Computed values

| crystal | symmetry | system | method | remark | diffusion barrier along [010] without ZPE correction [eV] | migration energy Em along [010] including r2SCAN ZPE [eV] |
|---|---|---|---|---|---|---|
| Ni₂Si | Pnma, No. 62 | migration of the Br interstitial, at rest Br takes a site of Si and pushes that atom out | PBEsol on rescaled r2SCAN geometries | not checked against measurements; the whole cell distorts with the interstitial, so it may depend much on the cell's size; the small cell strains the interstitial, raising its energy; the small cell strains the saddle, raising its energy; the whole cell distorts at a saddle, so it may depend much on the cell's size; an unconverged hop may be higher; a lower path may have been missed | 0.85 | 0.85 |